[r2SCAN+rVV10] BiSc4Te3 (Cmmm): R at λ = 450 nm = 34 %, R at λ = 550 nm = 28 %, R at λ = 633 nm = 29 %, R at λ = 650 nm = 29 %
[r2SCAN] La4IrAu (P21/m): R at λ = 450 nm = 42 %, R at λ = 550 nm = 59 %, R at λ = 633 nm = 64 %, R at λ = 650 nm = 65 %